Calculated properties

With r2SCAN+U, we obtain for Mo1 O2 Sc1 (C2/c, #15) a largest site-resolved magnetic moment of 2.13 μ_B, a Js of 0.00 T and an energy of the lowest non-ferromagnetic order relative to the ferromagnetic state of -567 meV per magnetic atom. Calculations on Eu1 N3 Ni3 (C2/c, #15) with r2SCAN+rVV10 yield a largest site-resolved magnetic moment of 6.41 μ_B, a Js of 0.00 T, a magnitude of the spin polarisation of the Fermi-level density of states of 0.00 % and an energy of the lowest non-ferromagnetic order relative to the ferromagnetic state of -8 meV per magnetic atom. Calculations on Sn1 Y3 (Pm-3m, #221) with r2SCAN meta-GGA yield a largest site-resolved magnetic moment of 0.54 μ_B, a Js of 0.25 T, a magnitude of the spin polarisation of the Fermi-level density of states of 40 % and an energy of the lowest non-ferromagnetic order relative to the ferromagnetic state of 28 meV per magnetic atom. Calculations on V2GaSn (F-43m) with r2SCAN meta-GGA yield a largest site-resolved magnetic moment of 2.20 μ_B, a Js of 0.18 T, a magnitude of the spin polarisation of the Fermi-level density of states of 7 % and an energy of the lowest non-ferromagnetic order relative to the ferromagnetic state of -122 meV per magnetic atom. Calculations on Br2 Mo1 (P21/c, #14) with r2SCAN+U+rVV10 yield a largest site-resolved magnetic moment of 3.03 μ_B, a Js of 0.52 T and an energy of the lowest non-ferromagnetic order relative to the ferromagnetic state of 7 meV per magnetic atom. With r2SCAN+U, we obtain for Ni3 O5 Si1 (R-3m, #166) (remark: the magnetic order is undecided) a largest site-resolved magnetic moment of 1.72 μ_B, a Js of 0.07 T and an energy of the lowest non-ferromagnetic order relative to the ferromagnetic state of -50 meV per magnetic atom. Calculations on BaReO3 (P63/mmc) with HSE06 hybrid DFT yield a largest site-resolved magnetic moment of 1.30 μ_B, a Js of 0.00 T and an energy of the lowest non-ferromagnetic order relative to the ferromagnetic state of -332 meV per magnetic atom. Calculations on Co1 Fe1 Ge2 (P6/mmm, #191) with r2SCAN meta-GGA yield a largest site-resolved magnetic moment of 2.25 μ_B, a Js of 0.41 T, a magnitude of the spin polarisation of the Fermi-level density of states of 2 % and an energy of the lowest non-ferromagnetic order relative to the ferromagnetic state of 19 meV per magnetic atom. Calculations on LiScMg2Cr4Si4 (P4mm) with r2SCAN meta-GGA yield a largest site-resolved magnetic moment of 2.76 μ_B, a Js of 0.00 T, a magnitude of the spin polarisation of the Fermi-level density of states of 0.00 % and an energy of the lowest non-ferromagnetic order relative to the ferromagnetic state of -182 meV per magnetic atom. Calculations on Se8 V7 (P-3m1, #164) with r2SCAN+D4 (remark: the magnetic order is undecided) yield a largest site-resolved magnetic moment of 2.31 μ_B, a Js of 0.11 T, a magnitude of the spin polarisation of the Fermi-level density of states of 58 % and an energy of the lowest non-ferromagnetic order relative to the ferromagnetic state of -87 meV per magnetic atom. Calculations on Al1 Cu3 La1 O12 Tc3 (P21/m, #11) with r2SCAN+U (remark: the magnetic order is undecided) yield a largest site-resolved magnetic moment of 1.61 μ_B, a Js of 0.17 T and an energy of the lowest non-ferromagnetic order relative to the ferromagnetic state of -166 meV per magnetic atom. Calculations on Al6 Fe2 Pd3 (P-3m1, #164) with r2SCAN meta-GGA yield a largest site-resolved magnetic moment of 1.93 μ_B, a Js of 0.00 T, a magnitude of the spin polarisation of the Fermi-level density of states of 0.00 % and an energy of the lowest non-ferromagnetic order relative to the ferromagnetic state of -76 meV per magnetic atom. With r2SCAN+U, we obtain for Br5 Cs2 F1 Fe1 Rb1 (Cm, #8) a largest site-resolved magnetic moment of 3.76 μ_B, a Js of 0.00 T and an energy of the lowest non-ferromagnetic order relative to the ferromagnetic state of -2 meV per magnetic atom. Experiment gives CrVO4 (Cmcm) an ordered moment of 2.1 μB (CrVO4 type, for Cr, neutron diffraction). Calculations on orthorhombic CrVO4 with r2SCAN+U yield a largest site-resolved magnetic moment of 2.38 μ_B, a Js of 0.00 T and an energy of the lowest non-ferromagnetic order relative to the ferromagnetic state of -8 meV per magnetic atom. With r2SCAN meta-GGA, we obtain for ScMnNi4 (F-43m) a largest site-resolved magnetic moment of 4.04 μ_B, a Js of 0.86 T, a magnitude of the spin polarisation of the Fermi-level density of states of 71 % and an energy of the lowest non-ferromagnetic order relative to the ferromagnetic state of 31 meV per magnetic atom. Calculations on Cd1 Fe2 Te4 (Pmn21, #31) with r2SCAN meta-GGA yield a largest site-resolved magnetic moment of 3.43 μ_B, a Js of 0.00 T and an energy of the lowest non-ferromagnetic order relative to the ferromagnetic state of -396 meV per magnetic atom. With r2SCAN+U, we obtain for Co1 O2 Rb1 (C2/c, #15) a largest site-resolved magnetic moment of 2.73 μ_B, a Js of 0.14 T and an energy of the lowest non-ferromagnetic order relative to the ferromagnetic state of -246 meV per magnetic atom. With r2SCAN+U, we obtain for VO (C2/m) a largest site-resolved magnetic moment of 2.15 μ_B, a Js of 0.00 T and an energy of the lowest non-ferromagnetic order relative to the ferromagnetic state of -450 meV per magnetic atom. Calculations on Cu5 Fe1 O4 (I-4m2, #119) with HSE06 hybrid DFT yield a largest site-resolved magnetic moment of 3.79 μ_B, a Js of 0.00 T and an energy of the lowest non-ferromagnetic order relative to the ferromagnetic state of -4 meV per magnetic atom. With r2SCAN meta-GGA, we obtain for Ca1 Fe1 Li1 N2 (P21/c, #14) a largest site-resolved magnetic moment of 3.11 μ_B, a Js of 0.00 T and an energy of the lowest non-ferromagnetic order relative to the ferromagnetic state of -625.6 meV per magnetic atom. With r2SCAN meta-GGA, we obtain for Ge1 Ir2 O7 (C2221, #20) a largest site-resolved magnetic moment of 0.56 μ_B, a Js of 0.00 T, a magnitude of the spin polarisation of the Fermi-level density of states of 0.00 % and an energy of the lowest non-ferromagnetic order relative to the ferromagnetic state of -18 meV per magnetic atom. With r2SCAN+rVV10, we obtain for B1 Fe1 Se3 (P-1, #2) a largest site-resolved magnetic moment of 3.05 μ_B, a Js of 0.00 T and an energy of the lowest non-ferromagnetic order relative to the ferromagnetic state of -263 meV per magnetic atom. With r2SCAN meta-GGA, we obtain for Ti6MnGe (Cmc21) a largest site-resolved magnetic moment of 3.09 μ_B, a Js of 0.00 T, a magnitude of the spin polarisation of the Fermi-level density of states of 0.00 % and an energy of the lowest non-ferromagnetic order relative to the ferromagnetic state of -16 meV per magnetic atom. Calculations on Ta2V6Ru16ZnGe7 (Fm-3m) with r2SCAN meta-GGA (remark: the magnetic order is undecided) yield a largest site-resolved magnetic moment of 1.05 μ_B, a Js of 0.00 T, a magnitude of the spin polarisation of the Fermi-level density of states of 0.00 % and an energy of the lowest non-ferromagnetic order relative to the ferromagnetic state of -2 meV per magnetic atom.